molybdenum (Im3̄m, no. 229), Li impurity; RPBE on r2SCAN geometries (remark: the same calculation in r2SCAN missed its lab check on differences between solutes); Q_vac (equilibrium, from the most stable site) 3.97 eV
Rh (Fm-3m), dissolved Cu; RPBE on r2SCAN geometries (remark: the same calculation in r2SCAN missed its lab check on differences between solutes); Q_vac (equilibrium, from the most stable site) 3.26 eV
Cu (Fm-3m), dissolved W; RPBE on r2SCAN geometries (remark: the same calculation in r2SCAN missed its lab check on differences between solutes); Q_vac (equilibrium, from the most stable site) 2.05 eV